hexagonal WN(10-12) deposited on chalcopyrite CuBS2(110); r²SCAN+rVV10 (remark: this method failed a lab check: work of separation); work of separation: 2.70 J/m²
rutile-type IrO2(100) deposited on orthorhombic CdP2(100); r²SCAN+rVV10 (remark: this method failed a lab check: work of separation); work of separation: 1.35 J/m²
P21/m HfTe3(001) on Pnma NdBO3(011); r²SCAN+rVV10 (remark: this method failed a lab check: work of separation); work of separation: 0.415 J/m²
rhombohedral TiNb3O6(11-20) deposited on monoclinic BiVO4(11-1); r²SCAN+rVV10; work of separation: 0.657 J/m²; shortest distance across: 2.20 Å; interface dipole: 0.732 eV
tetragonal CuAlS2(110) deposited on α-CaF2(110); r²SCAN+rVV10; work of separation: 1.03 J/m²; shortest distance across: 1.75 Å; interface dipole: 2.44 eV
cubic Pd13Te3(111) deposited on B2 NdCd(111); r²SCAN+rVV10; work of separation: 3.93 J/m²; shortest distance across: 2.70 Å; contact potential: 2.09 eV
hexagonal Re(0001) deposited on corundum-type Cr2O3(01-12), lattice match 2; r²SCAN+rVV10 (remark: this method failed a lab check: work of separation); work of separation: 2.52 J/m²
Pnma Sr3GeO(100) on Pa-3 MgTe2(110), fit 2; r²SCAN+rVV10; work of separation: 1.71 J/m²; shortest distance across: 2.80 Å; interface dipole: -1.87 eV